First-principles data

r2SCAN+rVV10 gives the band of the antisymmetric Ru-C stretch of CH bonded to two C and Ru (one mode per cell) at the reacting site after the step O-H* + RuCp2 → O-Ru(C5H5)* + CpH on hydroxylated monoclinic HfO2(-111) with terminal and bridging OH densities of 2.3 and 2.3 nm⁻² respectively (1.3 nm² cell) (remark: the product may have lower forms) an average length of the bonds undergoing the stretching vibration of 2.144 Å and a bond-parallel Cartesian force constant k_∥ between the two bonded atoms of 7.5 eV/Å².